[transition-state theory on rev-vdW-DF2//r2SCAN+rVV10 (no better than guessing on published processes)] clean Cu(111) vs. amorphous TiO2 with 4.1 OH/nm², initial uptake of HfCl4 after the inhibitor 3-hexyne (100 Pa; a full layer wherever it stays), precursor at 10 Pa (remark: this method missed its lab check on sticking probabilities; first steps on ideal surfaces, not a film's selectivity; one patch of a glass that a learned potential made; the limits are for a further step that takes 1 s or no time; this approach missed its lab check on selectivity; uptake on Cu(111) is rough; uptake on TiO2 is rough): lower bound on the base-10 logarithm of the uptake rate on Cu(111) relative to TiO2 at 150 °C = -8.8, lower bound on the base-10 logarithm of the uptake rate on Cu(111) relative to TiO2 at 250 °C = -13.7, lower bound on the base-10 logarithm of the uptake rate on Cu(111) relative to TiO2 at 350 °C = -11.1, upper bound on log10 of the uptake-rate ratio, Cu(111) to TiO2, at 150 °C = 0.0, upper bound on log10 of the uptake-rate ratio, Cu(111) to TiO2, at 250 °C = -2.5, upper bound on log10 of the uptake-rate ratio, Cu(111) to TiO2, at 350 °C = -0.1